At the rSCAN level, Ba2CuZnGe2 (space group P-6m2) shows a calculated electronic band gap of 0.00 eV.

At the HISS level, Hf2SnSb3 (space group P-4m2) (+2.25% biaxial strain in the (100) plane) shows a calculated electronic band gap of 0.00 eV.

According to HSEsol+SOC, TiMo2VSi4 (space group Pmm2) has a calculated electronic band gap of 0.00 eV.

According to HSE, Cd2PbHgSTe3 (space group Pm) has a calculated electronic band gap of 0.87 eV.